Calculated properties

PBE0-D3(BJ) on r²SCAN+rVV10 geometries gives one CO molecule in SiBCN (amorphous, 8 at% H, model formula Si28B24N54C8H10) (one cell's bottleneck, 8 Si/3 B/11 N ring, center 2 Å from nearest pristine-glass atom, min. contact 2.20 Å (O–H)) (remark: not checked against measurements; the glass is a bond-switching model; for the intact gas, which may also react with the glass; counted from a lower form of the glass) a barrier to diffusion (highest point of the easiest path through the glass, relative to the lowest site) of 1.50 eV.